Calculations on a Si vacancy with added H near the interface of HfO2/SiO2 on Si0.75Ge0.25(001) strained to Si (3.1 Å into the Si0.75Ge0.25 from interface 1, the upper (001) face of Si0.75Ge0.25 against SiO2) with HSE06 hybrid DFT (remark: one site in one model; not checked against measurements) yield a H dissociation energy to an interstitial site 6.6 Å into Si$_{0.75}$Ge$_{0.25}$, E$_{F}$ at E$_{V}$ of Si$_{0.75}$Ge$_{0.25}$ (positive if bound) of 2.10 eV.